Calculated properties

formula	symmetry	case	theory	vt (polycrystal) [km/s]	Debye temperature from elastic wave velocities [K]
CoMoIrRh	Pmmm	-	HSE06 hybrid DFT	3.445	484.5
Ag₂Ba₂S₂Se	C2/m	-	DFT (PBEsol)	1.906	210.8
CsRbLi2Cd2Te4	C222	-	r2SCAN meta-GGA	1.535	157.3
MoV₃C₄	Imma	-	MACE-MPA-0 (machine-learned potential)	5.271	828.8
SnAlZnSc	Pmmm	-	DFT (PBEsol)	2.780	349.6
SnIn₂S	P1	-	SevenNet-0 (machine-learned potential)	1.044	109.7
SnCdCu₂Se₃Te	Amm2	-	PET-OMAD-S (machine-learned potential)	1.780	202.9
AuSr₂SbO₆	C2/m	cell parameters taken from Sr₂AuBiO₆	DFT (PBEsol)	2.362	319.0
ordered MgSnP₁.₅As₀.₅	C2	-	r2SCAN meta-GGA	2.777	313.0
SnCo₂Pd₅	I4/mmm	-	DFT (PBEsol)	2.463	339.9
Co₈Fe	I4/mmm	-	DFT (PBEsol)	3.445	523.0
CoRu₃MoTi₃	P4mm	-	DFT (PBEsol)	3.190	443.1
V2CrRh9	P4/mmm	on the lattice of V2CrCo9	r2SCAN meta-GGA	4.963	756.9
SrCaB4C4	P4/mcc	-	PET-OMAD-S (machine-learned potential)	5.289	783.5
ordered CuBS₁.₅Se₀.₅	P1	-	PET-OMAD-S (machine-learned potential)	3.598	490.4
Ru3Pt	Imm2	on the lattice of Ru3Ni	r2SCAN meta-GGA	3.514	499.9